Task: estimate the DFT (r2SCAN) result for cubic Ag6CaO8 [#225].
Answer: average volume per atom 16.2 Å3/atom

Task: estimate the DFT-PBE result for monoclinic AlInS2 [#15].
Answer: ρ 3.25 g/cm3, E_hull (compound itself excluded from the hull) -22 meV per atom and cohesive energy 3.79 eV atom⁻¹

Task: estimate the r²SCAN+U result for orthorhombic VZrCsF7 [#63].
Answer: average volume per atom 15.7 Å3/atom

Q: What does DFT (r2SCAN) give for Zn2Be5Se2I10 [P1]?
A: The net magnetic moment μ is 0.00 μB per atom.

Experiment gives FeAl2O4 (cubic, Fd-3m) a density of 4.3 g/cm³ (298 K).
Task: estimate the r²SCAN+U result for FeAl2O4 [I41/amd].
Answer: ρ 4.26 g/cm3 and E_hull (compound itself excluded from the hull) -8 meV per atom

Task: estimate the r²SCAN+rVV10 result for trigonal Cu8Na3Se8 [#164].
Answer: average volume per atom 19.7 Å3/atom

Q: What does r²SCAN+rVV10 give for tetragonal Bi5Sr2O8Cl3 [#99]?
A: The formation energy per atom is -1.88 eV atom⁻¹.

Q: What does DFT (r2SCAN) give for triclinic P4S5I2 [#1]?
A: The average volume per atom is 33.7 Å3/atom.

Task: estimate the DFT-PBE result for hexagonal Pt3V [#194].
Answer: bulk modulus K 242 GPa

Q: What does DFT (r2SCAN) give for tetragonal Al2ZnCr [#139]?
A: The average volume per atom is 14.6 Å3/atom.

In the lab, LiAlSiO4 (low eucryptite, trigonal) shows a density of 2.67 g/cm³ (293 K).
Task: estimate the DFT (r2SCAN) result for LiAlSiO4 [Imma].
Answer: ρ 3.59 g/cm3, E_hull (compound itself excluded from the hull) 92 meV per atom and cohesive energy 5.98 eV atom⁻¹

Q: What does hybrid DFT (HSE06) give for tetragonal AlSrRbF6 [#82]?
A: The formation energy per atom is -3.64 eV atom⁻¹.